Calculated properties

At the DFT (PBE) level, SiGe [P-6m2] (-1% biaxial strain in the (10-10) plane) shows a lowest ω_opt(Γ) (< 0 if imaginary) of 66.47 cm⁻¹. In the lab, unstrained BP (F-43m) shows a refractive index of 3. In the lab, unstrained BP (zincblende, F-43m) shows an electronic permittivity of 8.6. At the DFT (PBEsol) level, zinc-blende BP [F-43m] (-1.2% biaxial strain in the (110) plane) shows a lowest ω_opt(Γ) (< 0 if imaginary) of 818.6 cm⁻¹, a direction-averaged optical dielectric constant of 9.336 and a static refractive index n(0) averaged over directions of 3.055. According to PET-OMat-S (machine-learned potential), K8 S3 Se1 [Pm-3m] has a lowest ω_opt(Γ) (< 0 if imaginary) of 64.05 cm⁻¹. At the MACE-MPA-0 (machine-learned potential) level, magnesium metasilicate (MgSiO3) [R32] shows a lowest ω_opt(Γ) (< 0 if imaginary) of 203.9 cm⁻¹.